Calculated properties

Formula, Space group, Case, Theory, Remark, Result
intermetallic BaCdGa, P6₃/mmc, -, DFT-PBEsol, -, average DOS within approximately ±0.2 eV of the Fermi level 0.889 states/eV per atom; VRH shear modulus G 17.42 GPa; Young's modulus (Voigt–Reuss–Hill average) 44.18 GPa; single-crystal elastic constant C11 75.09 GPa; single-crystal elastic constant C12 24.61 GPa; single-crystal elastic constant C13 24.77 GPa
Cu₂MgSiO₄, C2/m, -, DFT-HSE06, -, computed band-gap energy 2.83 eV
SrCaAg₂Au₂Si₄, C222, -, DFT-r2SCAN, -, average DOS within approximately ±0.2 eV of the Fermi level 0.264 states/eV per atom
intermetallic TiMo₃, Immm, -, OFR2, -, computed band-gap energy 0.00 eV
intermetallic MnFe₂Ga₃, Cmmm, -, DFT-r2SCAN, -, average volume per atom 15.3 Å³/atom
Ga₅P₂As₃, I-4m2, -, DFT-r2SCAN, doubtful, lowest Γ-point phonon frequency excluding acoustic modes (imaginary reported as negative) 67.07 cm⁻¹
intermetallic Nb₃Pd, Pm-3n, -, DFT-HSE06, -, bulk modulus B0 203 GPa
Sr2Al3Ga5S14, P1, -, optPBE-vdW, doubtful: it includes the strain energy of another functional's geometry, formation energy -1.20 eV per atom
double perovskite MgLa₂GeO₆, -, uniaxial strain ε = +2% along [11-20], DFT-r2SCAN, -, lattice parameter c 13.29 angstrom; calculated density 6.597 g/cm3; mean NN distance 2.023 angstrom; minimum distance from O to its nearest neighbors 1.891 angstrom; distance from O to its farthest first-shell neighbor 2.068 angstrom; ⟨ε⊥⟩ -0.493 %
Sr2BiSbO6, R-3, at 4 GPa, DFT-r2SCAN, -, computed Eg^dir 3.518 eV
Ta3Cu, Pm-3n, -, DFT-PBEsol, without LO-TO splitting, ω_max(Γ) 251 cm⁻¹
Ca3PdAs4, Immm, on the lattice of Sr3PdAs4, DFT-r2SCAN, -, mean NN distance 2.764 angstrom; average distance from the Ca site to its first coordination shell 3.203 angstrom
intermetallic ScZn₂, P6/mmm, -, DFT-PBEsol, -, bulk modulus B0 87 GPa
intermetallic La₃RuZn₂, P4/mmm, -2.4% biaxial strain parallel to (001), OFR2, -, average DOS within approximately ±0.2 eV of the Fermi level 0.974 states/eV per atom; energy relative to the unstrained structure 7.135 meV/atom; mean in-plane stress σ∥ (positive = tensile) -1.631 GPa
CoRu3Ni4, P4/mmm, -, DFT-r2SCAN, doubtful: the cell isn't fully relaxed; without LO-TO splitting, ω_max(Γ) 269 cm⁻¹
Al₇As₂Sb₅, R3m, -, PET-OMAD-S (machine-learned potential), -, average volume per atom 27.3 Å³/atom